| compound | space group | case | method | remark | result |
|---|---|---|---|---|---|
| β-gallium oxide | C2/m | calcium–vacancy defect pair (Ca_Ga–V_Ga), charge -1, spin 1/2, on the Ga site with 4 O at a mean 1.84 Å and the Ga site with 6 O at a mean 2.00 Å, about C1 symmetry, nucleus: Ga with 5 O at 1.87 to 2.05 Å, 3.85 Å from the atom with the most spin | r2SCAN on HSE06 geometries | the isotropic part lacks core polarization; in a test radical the isotropic part was over 25% off the all-electron value | gallium-69 contact hyperfine constant -7.53 MHz; b(⁶⁹Ga) (axial hf term, A∥ = a + 2b) 0.61 MHz |
| amorphous In-Ga mixed oxide with a molar In-to-Ga ratio of 1:2 | - | O atom (bonded to 3 Ga; 3.69 Å from the defect) at an O vacancy with one H 3.4 Å away (charge +1; as H on metal; the missing O was bonded to 1 In and 3 Ga; the metals nearest to the vacant site are Ga at 1.8 Å, Ga at 2.0 Å, Ga at 2.2 Å, In at 2.7 Å and Ga at 3.3 Å) | LAK on r2SCAN geometries | such values missed their lab check; a learned potential made the glass | ¹⁷O NMR quadrupolar coupling parameter C_Q 4.98 MHz |
| bare Al(111) surface | - | band of the Al-Cl stretch of Cl bonded to Al and Mo (mixed with the Mo-Cl stretch of Cl bonded to Mo; one mode per cell) at the reacting site after the step MoO2Cl2 → MoO2Cl* + Cl*, 1.1 nm² cell | DFT (PBEsol) | not checked against measurements; the product may have lower forms | per-cell infrared absorption intensity for light polarized normal to the surface 9.1 km/mol |
| substrate-free Hf0.5Zr0.5O2 film with a thickness of 6 cation layers, cut parallel to the (010) plane of the polar Pca21 crystal | - | polar axis c, Hf and Zr in alternate planes, 2×1 cell, bare, doped with 1 Ge for Hf per 53 Å² cell, dopants in the second cation layer | r2SCAN+rVV10 | not checked against measurements; the k-mesh can miss a band edge | ionization energy (IE) on the side nearer the dopant atoms 8.23 eV; IP (far surface) 8.07 eV; electron affinity of the surface near the dopants 4.33 eV; electron affinity χ on the far side of the film 4.17 eV; theoretical VBM–CBM gap (counting any surface states) 3.9 eV |
| amorphous In-Zn mixed oxide with a molar In-to-Zn ratio of 5:1 | - | O atom (bonded to 3 In and 1 Zn; to 2 In and 1 Zn without the defect; 3.47 Å from the defect) at an O vacancy (charge 0; the missing O was bonded to 3 In; nearest metals In at 1.5 Å, In at 1.9 Å, In at 2.7 Å, In at 2.8 Å and Zn at 2.9 Å) | LAK on r2SCAN geometries | such values missed their lab check; a learned potential made the glass | ¹⁷O NMR quadrupolar coupling parameter C_Q 2.55 MHz |
| a-HfO2 (6.7 OH/nm²) | - | band of the Hf-O stretch of OH bonded to Hf (mixed with the bend of OH bonded to Hf; 2 modes per cell) at the reacting site before the step O-H* + MoO2Cl2 → O-MoO2Cl* + HCl, 1.2 nm² cell | DFT (PBEsol) | such values missed their lab check in r2SCAN+rVV10; one small patch, and a learned potential made the glass | intensity-weighted band centre (harmonic) 555 cm^-1 |
| the second intermediate in the aqueous oxidation of the Si-H bond of SiH(NH2)2-H (a cluster model of hydrogen-rich nitride or polysilazane) by HO2⁻ | - | 3 further explicit waters, etchant at 1 mol/L, multistep oxidation; at this point: adduct | B3LYP-D4/C-PCM | - | length of the Si–H bond to the leaving group 1.487 Å; d(Si–O) of the new bond 1.715 Å; ∠(new bond, bond to LG) 99 degrees |
| cubic molybdenum | Im-3m | randomly distributed substitutional Ni on Mo sites, 12.0 per 100 lattice sites | LDA on PBEsol geometries | - | DOS at EF 0.80 states/(eV atom) |
| (2×2)-O_hcp/Ru(0001) at θ_O = 0.25 | - | Si atom (bonded to 2 H and 2 N) of intact adsorbed SiH2(NHtBu)2, coverage 0.57 per nm² | r2SCAN on r2SCAN+rVV10 geometries | at best metastable, as a reacted form is lower | Bader charge on Si in the ground state 2.85 e; q_Bader(Si) with the core hole (hole charge included) 2.29 e; number of electrons gained by the adsorbate on core-hole formation from Bader analysis, which overestimates the charge transfer 0.48 |
| H diffusion along the coincidence interface of Rh(111) with N-terminated wurtzite AlN(000-1) | - | matched at 4:3 surface cells, rotated by 30°, AlN strained by -0.1% and -0.1% | DFT (PBEsol) | the same calculation in r2SCAN missed its lab check; an idealized interface | energy of H in the substitutional position above its ground-state configuration there 0.21 eV; energy of interstitial H above the most favourable H configuration there 0.00 eV |
| single Ti adatom at a densely packed step edge of Ir(100) | - | - | DFT (PBEsol) | the same calculation in r2SCAN+rVV10 missed its lab check on metal adatoms | adatom binding energy at the foot of the step, relative to the free atom (negative if bound) -8.452 eV |
| H-covered Ge(111) with one adatom bound to each topmost Ge | - | etch step (*Ge)3GeH + CF3(g) → (*Ge)3Ge• + CHF3(g) (CF3• taking H), 1.25 nm² cell | HSE06-D3(BJ)//r2SCAN+rVV10 | not checked against measurements | adsorption energy ΔE_ads of the unreacted species (more negative = more strongly bound) -0.13 eV; energy of reaction for infinitely separated reactants and products -1.53 eV; E(adsorbed products) − E(separated reactants) -1.69 eV; desorption energy E_des of the volatile product 0.16 eV |
| CH3CH(CH3)NH* on Al/Cu-terminated η2-CuAl(001), Miller indices in the b < c < a setting | - | - | rev-vdW-DF2 | - | q_ads (Bader) -0.87 e; adsorbate-induced work function change, one adsorbate per 1.23 nm² -0.44 eV; highest adsorbate normal-mode frequency (harmonic approximation) 3265 cm^-1 |
| α-cristobalite SiO2(101) with 4.9 single silanols per nm² | - | reaction O-Sb(OEt)2* + Sb(SiMe3)3 → O-Sb(OEt)(Sb(SiMe3)2)* + SiMe3(OEt) (ligand swap with a co-reactant; following O-H* + Sb(OEt)3 → O-Sb(OEt)2* + EtOH; the grafted Sb is bonded to one O of the surface), 1.63 nm² cell | r2SCAN+rVV10 | not checked against measurements | E_ads of the unreacted molecule (negative = bound) -0.89 eV; E_rxn (separated products vs. separated reactants) -0.74 eV; reaction energy at the most stable site found, from separated reactants to separated products -1.07 eV; reaction energy to the adsorbed product state, referenced to the separated reactants, before desorption -0.59 eV |
| Hf at the coincidence interface of Mo(110) with Al-terminated α-Al2O3(0001) | - | most stable interstitial site, one solute atom per 0.77 nm², matched at 11:4 surface cells, rotated by 7.1°, Al2O3 strained by 2.4% and -3.9% | r2SCAN meta-GGA | not checked against measurements; an idealized interface, with no sites tried inside the Al2O3; the cell's two interfaces act on each other across the thin layer | segregation energy relative to a substitutional site in bulk Mo (negative = favorable segregation) -0.86 eV |
| trigonal ditantalum nitride | P-3m1 | self-supporting film (orientation (01-11), thickness 1.17 nm), 15 atomic layers, both faces Ta-terminated and cut 0.18 Å above the next N layer | RPBE on rescaled r2SCAN geometries | not checked against measurements | per-atom excess energy E_exc vs. bulk (0 K) 0.237 eV atom⁻¹; excess energy normalized by the nominal surface area at 0 K 1.63 J/m² |
| single W adatom at a densely packed step edge of Nb(110) | - | - | transition-state theory on PBEsol | the same calculation in r2SCAN+rVV10 missed its lab check on barriers; the adatom is metastable, as it's lower once it enters or rearranges the surface | periphery-diffusion hopping rate per path along the foot of the step at 25 °C 4000 s⁻¹; periphery-diffusion hopping rate per path along the foot of the step at 100 °C 210000 s⁻¹; periphery-diffusion hopping rate per path along the foot of the step at 250 °C 2e+07 s⁻¹; periphery-diffusion hopping rate per path along the foot of the step at 400 °C 2.5e+08 s⁻¹ |
| reaction Rh(cod)(Cp)* → Rh(Cp)* + cod* on Rh(111) precovered with 5.1 H per nm² | - | 1.57 nm² cell, cod: 1,5-cyclooctadiene | r2SCAN+rVV10//rev-vdW-DF2 | the same calculation in rev-vdW-DF2 missed its lab check on clean surfaces' barriers; DFT didn't follow the whole path; the slab's lower magnetic state isn't used; the clean surface's value is doubtful | change in apparent activation energy relative to the clean surface, both measured from the gas phase -0.05 eV |
| amorphous Ga-Zn mixed oxide with a molar Ga-to-Zn ratio of 2:1 | - | Ga atom (neighbours O at 1.84, 1.87, 1.89 and 1.89 Å; nearest metal Ga at 3.14 Å; 2.99 Å from the defect) at an O vacancy holding one H (charge 0; as H on metal; the missing O was bonded to 2 Ga and 1 Zn; nearest metals Ga at 1.6 Å, Zn at 1.8 Å, Ga at 3.0 Å, Zn at 3.3 Å and Ga at 3.4 Å) | r2SCAN meta-GGA | a learned potential made the glass; this form is never the stable one in HSE06 | spin-up minus spin-down s-electron count in the atomic PAW sphere 0.005 electrons; p spin population ρp inside the atom's PAW sphere 0.005 electrons; local d spin magnetization in the PAW sphere 0.002 electrons |
| F-43m InAs containing 2.8×10²⁰ cm⁻³ of Hg_In defects (1.56% of In sites) | - | periodic array of neutral dopants, at the undoped r2SCAN+rVV10 lattice, no spin-orbit coupling | TASK on r2SCAN geometries | the same calculation in HSE06 missed its lab check | rigid-band blue shift of the absorption edge of the undoped host at the same hole density 0.245 eV; rigid-band m*_opt of the dopant-free host at matched hole concentration 0.451 m₀; unscreened free-carrier plasma energy from rigid emptying of the undoped host's valence bands to the same hole concentration 0.922 eV |
| cubic tungsten mononitride | Pm-3m | V_N–Cl complex, Cl next to 4 W and 8 N | r2SCAN meta-GGA | - | closest Cl-W contact 2.32 Å; closest Cl-N contact 2.90 Å; distance from Cl to the nearest ideal N lattice site (vacant) 0.00 Å |
| zinc-blende GaAs | F-43m | interstitial Co, charge +1, spin 1, about Td symmetry, nucleus: Ga with 4 As at 2.45 to 2.46 Å, 8.39 Å from the atom with the most spin, mean of 24 alike | DD-PBE0 on HSE06 geometries | the isotropic part lacks core polarization | gallium-69 contact hyperfine constant 1.36 MHz; b(⁶⁹Ga) (axial hf term, A∥ = a + 2b) 0.10 MHz |
| a-InGaZnO (In:Ga:Zn = 2:1:3) | - | Zn atom (neighbours O at 1.93, 2.03, 2.09 and 2.09 Å; H at 1.74 Å; nearest metal Zn at 3.04 Å; 1.74 Å from the defect) at interstitial H (charge -1; as H on metal; nearest metals Zn at 1.7 Å, In at 1.8 Å, Zn at 2.7 Å, Zn at 2.8 Å and Zn at 3.0 Å) | HSE06 ΔSCF on r2SCAN geometries | not checked against measurements; a learned potential made the glass; usually not the lowest form at this charge; includes a lasting rearrangement of the glass; without the cell's charged background, about 0.2 eV higher per unit of positive charge | Zn 2p BE shift vs. mean Zn BE of the defect-free film -0.57 eV |
| TaN | P-6m2 | free-standing 1.3 nm thick (0001) film, 9 atomic layers, both faces Ta-terminated, with 6.7 F atoms/nm² adsorbed in an ordered layer on the top face, 300 K, current along [1-100] | PBEsol + non-self-consistent spin-orbit coupling on rescaled r2SCAN geometries | not checked against measurements; a slightly lower magnetic state may exist; for the clean film: functionals differ widely on its moments | ballistic conductance relative to the clean film along the same crystal direction 0.577 |
| zinc oxide | - | phosphorus atom occupying an oxygen lattice site, net spin 0 μB at charge +7 and 1 μB at charge +6 | HISS | it has rearranged away from the named sites; the same atoms are lower as another defect; an unsure charge correction; such values missed their lab check | energy released on relaxing charge state +7 from the equilibrium geometry of charge state +6 to its own 1.50 eV |
| non-crystalline LaAlO3 | - | one N2 molecule, at one cell's lowest site, centred 1.9 Å from the nearest atom of the undisturbed glass, closest contact N to O 2.63 Å, at rest | r2SCAN+rVV10 | a learned potential made the glass; bonds of the glass change | highest harmonic eigenfrequency of the guest with the glass immobilised 2470 cm^-1; ω_harm of the guest (2nd highest mode, fixed host) 230 cm^-1; ω_harm of the guest (3rd highest mode, fixed host) 210 cm^-1; ω_harm of the guest (4th highest mode, fixed host) 200 cm^-1; ω_harm of the guest (5th highest mode, fixed host) 160 cm^-1; ω_harm of the guest (6th highest mode, fixed host) 120 cm^-1 |
| HfSiO4 | I41/amd | N on O's site next to Si on Hf's site, charge +3 | r2SCAN meta-GGA | - | QTAIM charge of a single Si atom 3.8 Å away from the defect centre 3.17 e; QTAIM charge of a single O atom 3.8 Å away from the defect centre -1.51 e; QTAIM charge of a single O atom 5.4 Å away from the defect centre -1.60 e |
| hexagonal tantalum diboride | P6/mmm | zinc atom occupying a boron lattice site | RPBE on r2SCAN geometries | not checked against measurements | Zn impurity formation energy, referenced to bulk Zn and bulk B 2.82 eV |
| TaF5* → TaF4* + F* elementary reaction on Si-terminated TaSi2 ((10-12) facet) with an F precoverage of 15.7 per nm² | - | 1.53 nm² cell | optB88-vdW//rev-vdW-DF2 | the same calculation in rev-vdW-DF2 missed its lab check on clean surfaces' barriers; the layer has a lower arrangement that the search missed; the surface itself rearranges; counts from the reactant's rearranged layer; the search may have missed a lower arrangement of the layer; may include a further rebuilding of the surface | change in apparent activation energy relative to the clean surface, both measured from the gas phase 0.11 eV |
| iridium interstitial in amorphous In2O3 | - | Fermi level at mid-gap | HSE06 on r2SCAN geometries | not checked against measurements; a learned potential made the glass; no lower charge was tried; the cell was lower at charge 0, +1, +2 and +3, which isn't counted; charge or spin leaves the guest in some cells; an electronic state is unsure | energetically favoured charge state -1 e |
| [Sn(C2H4NO2)(OH)(H2O)] in aqueous solution | - | distorted seesaw, singlet, ligand bound by 1 amine N and 1 carboxyl O; ligand, in any protonation state: glycinate | ωB97M-V/SMD//B3LYP-D4 with no outer waters | - | Sn–O(carboxy) WBI 0.37; ligand amine N–Sn Wiberg bond order 0.40; Wiberg index for the tin–hydroxide bond 0.64; Sn–O(water) Wiberg bond order 0.14 |
| cubic silicon carbide | F-43m | Al substituting for Si at the Si-core Lomer edge dislocation, Burgers vector 1/2⟨110⟩, line along ⟨110⟩, glide plane (001), core structure: 5/7 ring, one defect per 12.3 Å of line | r2SCAN meta-GGA | the crystal between the cell's cores is strongly sheared | dNN(Al) at the dislocation core, q = -1 2.00 Å; net atomic charge of Al at the dislocation core from Löwdin population analysis, charge state -1 0.79 e; distance of the lowest-energy site from the dislocation core centre, charge state -1 1.9 Å; excess Voronoi volume, in the undecorated dislocation core, of the lowest-energy site for defect charge -1 14.5 % |